- Co3Al2B2 in Cmmm, (100) surface, 4.4 Å film: BEEF-vdW (remark: doubtful: it includes the strain energy of another functional's geometry) surface energy γ 2.8 J/m^2
- Mn2Ga5 in P4/mbm, (100) surface, 8.7 Å film: SevenNet-0 (machine-learned potential) surface energy γ 0.9 J/m^2
- TiNbMo14 in Cmmm, no. 65, Nb_Mo (q = 0) center (site 1 of 6), vs. pure elements, 32 atoms/cell: r2SCAN+D3(BJ) defect formation energy -0.3 eV
- CsNaPH in P3m1, no. 156, (11-20) surface, 20.3 Å thick layer: r2SCAN+D3(BJ) surface energy γ 0.4 J/m^2
- Sc2PS in Pmmn: r2SCAN+rVV10 computed bandgap energy 0.0 eV
- Ga5N4P in R3m, no. 160, Va_Ga (q = 0) center (site 2 of 5), periodic cell with 30 atoms: HSE06 hybrid DFT D(E) averaged from about 0.4 eV below to about 0.4 eV above EF 0.239 states/eV per atom
- Ta3Al2C in P4_132, no. 213, Cd_Al center, 12.5% Cd-doped: r2SCAN meta-GGA computed energy of the lowest unoccupied state relative to the highest occupied state 0.000 eV
- Ti2Sn2SSe7 in P1, neutral Se vacancy (site 4 of 5), 36-atom cell: rVV10 D(E) averaged from about 0.4 eV below to about 0.4 eV above EF 0.346 states/eV per atom
- ordered V3W0.5Mo0.5 in Amm2, no. 38: r2SCAN+SOC D(E) averaged from about 0.4 eV below to about 0.4 eV above EF 1.235 states/eV per atom
- ordered TaW0.5Mo0.5Se4 in P3m1, no. 156, P_Se center (site 1 of 8), sublattice concentration 1/24: r2SCAN+SOC D(E) averaged from about 0.4 eV below to about 0.4 eV above EF 0.327 states/eV per atom
- zinc(II) selenide (ZnSe) in R3m, no. 160, Ag_Zn center (site 1 of 3), sublattice concentration 1/12: AM05 (remark: doubtful: it includes the strain energy of another functional's geometry) ΔE_sub 1.9 eV
- LiBa2RuO6 in Fm-3m, no. 225, (110) surface, 11.3 Å thick layer: HSE06 hybrid DFT (remark: doubtful) E_vac − E_CBM 5.7 eV
- CsLiMgS2 in I-4m2, no. 119, (100) surface, 4.2 Å thick layer: HSEsol E_vac − E_CBM 1.4 eV
- Y4RuIr2 in R-3m, no. 166, H_i (q = 0) center, periodic cell with 28 atoms: HSE06 hybrid DFT D(E) averaged from about 0.4 eV below to about 0.4 eV above EF 0.416 states/eV per atom
- NaSrRhF6 in P312, no. 149, La_Sr center, 25% La-doped: r2SCAN meta-GGA total spin moment ms of the cell 1 Bohr magnetons, largest single-site spin moment (m_max) 0.389 Bohr magnetons
- In3Se4 in P-43m, no. 215, S_Se center, sublattice concentration 1/16: r2SCAN+SOC (remark: doubtful: it includes the strain energy of another functional's geometry) ΔE_sub -0.1 eV